First-principles data

alpha-cristobalite SiO₂ (101) surface carrying 4.9 × 10¹⁴ single silanols/cm², band of the O-H stretch of weakly hydrogen-bonded OH bonded to Si (one mode per cell) at the reacting site before the step O-HfCl3* + iPrOH → O-HfCl2(OiPr)* + HCl (earlier: HfCl4 binds at O-H and loses Cl as HCl), slab model with a cell area of 1.6 nm² by r2SCAN+rVV10 (remark: not checked against measurements) → infrared intensity (per cell, field normal to the surface) 2.7 km/mol